{"formula": "V_N near the SiO2/GaN interface on the polar faces of GaN", "case": "in GaN, 5.9 Å from interface 2 (GaN (000-1), N face, against SiO2), 4 Ga neighbours", "xc": "r²SCAN", "remark": "one site in one model; one charge is only metastable; the same calculation in HSE06 missed its lab check", "E_t − E_v (+2/+1), GaN [eV]": -0.06, "E_t − E_v (0/-1), GaN [eV]": 2.44}
{"formula": "amorphous In-Ga-Zn oxide (In:Ga:Zn = 1:4:1)", "case": "O atom (bonded to 3 Ga; 2.97 Å from the defect) at interstitial H (charge +1; as a hydroxyl; nearest metals Zn at 2.4 Å, Ga at 2.6 Å, In at 2.7 Å, Ga at 2.9 Å and Ga at 3.3 Å)", "xc": "HSE06 on r²SCAN geometries", "remark": "such values missed their lab check; a learned potential made the glass", "oxygen-17 quadrupolar coupling C_Q [MHz]": 5.45}
{"formula": "tetragonal lanthanum disilicide", "sg": "I4_1/amd, no. 141", "case": "random substitution of lanthanum by silicon, 6.2 defects per 100 lattice sites, i.e. 19% of the La sublattice", "xc": "GGA-PBEsol", "remark": "many defects may have changed form on relaxing; not fully relaxed", "atomic RMSD from ideal lattice sites [Å]": 0.36, "ε_max, largest principal strain against the volume-matched perfect crystal, in any cell, ±2 pp [%]": 1.2}
{"formula": "amorphous Ga-Zn oxide (Ga:Zn = 1:1)", "case": "O atom (bonded to 2 Ga and 1 Zn; 3.20 Å from the defect) at an O vacancy (charge +2; the missing O was bonded to 1 Ga and 3 Zn; nearest metals Ga at 2.1 Å, Zn at 2.2 Å, Zn at 2.3 Å, Zn at 2.4 Å and Zn at 3.7 Å)", "xc": "r²SCAN", "remark": "not checked against measurements; a learned potential made the glass; without the cell's charged background, about 0.2 eV higher per unit of positive charge; with the core hole its sign may differ", "initial-state oxygen 1s core-electron binding energy minus its mean value in the film without defects [eV]": 0.43, "initial-state O 1s core-level binding energy shift relative to the same atom in the defect-free structure [eV]": 0.46}